- Pt (platinum), (0 0 1)-oriented surface, 21.8 Å thick layer: PBE density of states within about 0.2 eV of the Fermi level 1.932 states/eV per atom